r2SCAN gives an In atom (bonded to 5 O at 2.07 to 2.34 Å) in a-In-Ga-O (cation ratio In:Ga = 2:1) (pristine, quenched model 6) (remark: such values missed their lab check, which had only other elements; a learned potential made the glass) a ¹¹⁵In C_Q of -130 MHz and an electric field gradient asymmetry parameter of 0.74.